Computed values

r²SCAN predicts that Zr<sub>Si</sub>–Al<sub>Si</sub> in alpha-quartz SiO<sub>2</sub> (ground-state configuration in each charge state) (remark: not checked against measurements) has a defect relaxation volume for q = 0 of 24.4 Å^3.